Computed values

## interfacial Si dangling bond (O₂Si back-bonds) at the Si(110)/SiO2 interface, 1.4 Å into the amorphous SiO2 from interface 1, total charge 0, reaction: Si• + H2O → Si-OH + H
HSE06 + transition-state theory with a kT/h prefactor results
remark: one path at one site in one model; the released atom ends up bonded, not free; an end point may not be fully relaxed; more than one step, with one saddle converged; not checked against measurements
log10(k_reverse [s⁻¹]) at 125 °C, incl. ZPE: 0.1
log10(k_reverse [s⁻¹]) at 400 °C, incl. ZPE: 5.5